First-principles data

| Crystal | Symmetry | Method | Remark | Result |
|---|---|---|---|---|
| Zr<sub>2</sub>V<sub>3</sub>Mn | R-3m | PET-OMat-S (machine-learned potential) | - | C<sub>44</sub> 35.26 GPa; ν<sub>H</sub> 0.367; aggregate compressional wave velocity V<sub>P</sub> 5.363 km/s; transverse wave speed c<sub>T</sub> in a polycrystalline solid 2.456 km/s; Debye temperature from elastic constants 327.2 K |
| Ba<sub>2</sub>ScLiO<sub>4</sub> | P4/mmm | MACE-MPA-0 (machine-learned potential) | - | C<sub>44</sub> 11.38 GPa; ν<sub>H</sub> 0.325 |
| Mg3Zn3S5Se | P3m1 | PET-OMAD-S (machine-learned potential) | - | C<sub>44</sub> 16.91 GPa; ν<sub>H</sub> 0.342; aggregate compressional wave velocity V<sub>P</sub> 5.283 km/s; transverse wave speed c<sub>T</sub> in a polycrystalline solid 2.586 km/s; Debye temperature from elastic constants 311.6 K |
| MoCo<sub>2</sub>Au<sub>2</sub> | P-3m1 | EAM (force field) | - | C<sub>44</sub> 35.46 GPa; ν<sub>H</sub> 0.391; aggregate compressional wave velocity V<sub>P</sub> 3.821 km/s; transverse wave speed c<sub>T</sub> in a polycrystalline solid 1.614 km/s; Debye temperature from elastic constants 221.9 K |
| ordered Mg<sub>0.25</sub>Hg<sub>0.25</sub>Zn<sub>0.5</sub>S | P3m1 | MACE-MPA-0+D3(BJ) (machine-learned potential) | - | C<sub>44</sub> 18.53 GPa; ν<sub>H</sub> 0.353; aggregate compressional wave velocity V<sub>P</sub> 4.545 km/s; transverse wave speed c<sub>T</sub> in a polycrystalline solid 2.168 km/s; Debye temperature from elastic constants 260.2 K |
| MgIn<sub>2</sub>GeN<sub>4</sub> | I-42m | SevenNet-l3i5 (machine-learned potential) | - | C<sub>44</sub> 94.43 GPa; ν<sub>H</sub> 0.300; aggregate compressional wave velocity V<sub>P</sub> 6.215 km/s; transverse wave speed c<sub>T</sub> in a polycrystalline solid 3.322 km/s; Debye temperature from elastic constants 458.1 K |
| In2PAs | R-3m | PBEsol | - | C<sub>44</sub> 23.33 GPa; ν<sub>H</sub> 0.282; hardness (Vickers, empirical estimate) 4.221 GPa; aggregate compressional wave velocity V<sub>P</sub> 4.226 km/s; transverse wave speed c<sub>T</sub> in a polycrystalline solid 2.329 km/s; Debye temperature from elastic constants 257.5 K |
| SrAg<sub>2</sub>Cu | R3m | MACE-MPA-0 (machine-learned potential) | - | C<sub>44</sub> 14.03 GPa; ν<sub>H</sub> 0.320; aggregate compressional wave velocity V<sub>P</sub> 3.077 km/s; transverse wave speed c<sub>T</sub> in a polycrystalline solid 1.582 km/s; Debye temperature from elastic constants 182.6 K |
| Mg<sub>3</sub>LaAl<sub>8</sub> | P3m1 | MACE-MPA-0 (machine-learned potential) | - | C<sub>44</sub> 23.22 GPa; ν<sub>H</sub> 0.338; aggregate compressional wave velocity V<sub>P</sub> 5.622 km/s; transverse wave speed c<sub>T</sub> in a polycrystalline solid 2.784 km/s; Debye temperature from elastic constants 344.2 K |
| LiTlO<sub>2</sub> | P3m1 | PET-OMAD-S (machine-learned potential) | - | C<sub>44</sub> 16.43 GPa; ν<sub>H</sub> 0.355; aggregate compressional wave velocity V<sub>P</sub> 4.020 km/s; transverse wave speed c<sub>T</sub> in a polycrystalline solid 1.907 km/s; Debye temperature from elastic constants 272.6 K |
| CoNi<sub>5</sub> | P4/mmm | MEAM (force field) | - | C<sub>44</sub> 128.4 GPa; ν<sub>H</sub> 0.292; aggregate compressional wave velocity V<sub>P</sub> 5.994 km/s; transverse wave speed c<sub>T</sub> in a polycrystalline solid 3.250 km/s; Debye temperature from elastic constants 486.3 K |
| Ra<sub>4</sub>BiP<sub>3</sub>H<sub>4</sub> | R3m | PET-MAD-S 1.6 (machine-learned potential) | - | C<sub>44</sub> 18.69 GPa; ν<sub>H</sub> 0.342; aggregate compressional wave velocity V<sub>P</sub> 2.671 km/s; transverse wave speed c<sub>T</sub> in a polycrystalline solid 1.308 km/s; Debye temperature from elastic constants 143.4 K |
| ordered Ge<sub>0.1</sub>Si<sub>0.9</sub> | I-4 | PET-OMAD-S (machine-learned potential) | - | C<sub>44</sub> 61.45 GPa; ν<sub>H</sub> 0.257; hardness (Vickers, empirical estimate) 7.488 GPa; aggregate compressional wave velocity V<sub>P</sub> 7.542 km/s; transverse wave speed c<sub>T</sub> in a polycrystalline solid 4.312 km/s; Debye temperature from elastic constants 523.2 K |
| TiPdAl | P63/mmc | PET-OMAD-S (machine-learned potential) | - | C<sub>44</sub> 27.30 GPa; ν<sub>H</sub> 0.347; aggregate compressional wave velocity V<sub>P</sub> 5.568 km/s; transverse wave speed c<sub>T</sub> in a polycrystalline solid 2.695 km/s; Debye temperature from elastic constants 366.1 K |
| HfIr<sub>2</sub>B<sub>2</sub> | I4/mmm | MACE-MPA-0 (machine-learned potential) | - | C<sub>44</sub> 122.3 GPa; ν<sub>H</sub> 0.299; aggregate compressional wave velocity V<sub>P</sub> 5.191 km/s; transverse wave speed c<sub>T</sub> in a polycrystalline solid 2.779 km/s; Debye temperature from elastic constants 401.0 K |
| KCuTe | P6<sub>3</sub>/mmc | PET-OMAD-S (machine-learned potential) | - | C<sub>44</sub> 12.71 GPa; ν<sub>H</sub> 0.240; aggregate compressional wave velocity V<sub>P</sub> 3.541 km/s; transverse wave speed c<sub>T</sub> in a polycrystalline solid 2.072 km/s; Debye temperature from elastic constants 225.2 K |
| AgCuHgGeSe4 | I-4 | PBEsol | - | C<sub>44</sub> 26.75 GPa; ν<sub>H</sub> 0.362; aggregate compressional wave velocity V<sub>P</sub> 3.629 km/s; transverse wave speed c<sub>T</sub> in a polycrystalline solid 1.686 km/s; Debye temperature from elastic constants 195.4 K |
| Ga<sub>2</sub>AlBAs<sub>4</sub> | R3m | PBEsol | - | C<sub>44</sub> 42.03 GPa; ν<sub>H</sub> 0.253; hardness (Vickers, empirical estimate) 7.061 GPa; aggregate compressional wave velocity V<sub>P</sub> 5.395 km/s; transverse wave speed c<sub>T</sub> in a polycrystalline solid 3.104 km/s; Debye temperature from elastic constants 375.6 K |
| PtZnSi | F-43m | SG4 | - | C<sub>44</sub> 15.04 GPa; ν<sub>H</sub> 0.462; aggregate compressional wave velocity V<sub>P</sub> 4.178 km/s; transverse wave speed c<sub>T</sub> in a polycrystalline solid 1.115 km/s; Debye temperature from elastic constants 150.0 K |
| CoRh<sub>2</sub>In | Fm-3m | HSE06 | - | C<sub>44</sub> 103.1 GPa; maximum local spin moment 2.454 μB; ν<sub>H</sub> 0.298; aggregate compressional wave velocity V<sub>P</sub> 5.161 km/s; transverse wave speed c<sub>T</sub> in a polycrystalline solid 2.766 km/s; Debye temperature from elastic constants 373.5 K |
| MnCu8 | I4/mmm | MACE-MPA-0 (machine-learned potential) | not the ground state | C<sub>44</sub> 79.80 GPa; ν<sub>H</sub> 0.336; aggregate compressional wave velocity V<sub>P</sub> 4.767 km/s; transverse wave speed c<sub>T</sub> in a polycrystalline solid 2.369 km/s; Debye temperature from elastic constants 342.6 K |
| Nb2Si3C5 | R3m | PET-OMAD-S (machine-learned potential) | - | C<sub>44</sub> 21.98 GPa; ν<sub>H</sub> 0.356 |
| Al<sub>3</sub>PAs<sub>2</sub> | P3m1 | SevenNet-l3i5 (machine-learned potential) | - | C<sub>44</sub> 27.83 GPa; ν<sub>H</sub> 0.298; hardness (Vickers, empirical estimate) 5.031 GPa; aggregate compressional wave velocity V<sub>P</sub> 6.000 km/s; transverse wave speed c<sub>T</sub> in a polycrystalline solid 3.219 km/s; Debye temperature from elastic constants 378.9 K |
| Ba5Sb2OTe | P4/mmm | MACE-MPA-0 (machine-learned potential) | - | C<sub>44</sub> 13.21 GPa; ν<sub>H</sub> 0.265; aggregate compressional wave velocity V<sub>P</sub> 3.329 km/s; transverse wave speed c<sub>T</sub> in a polycrystalline solid 1.882 km/s; Debye temperature from elastic constants 183.1 K |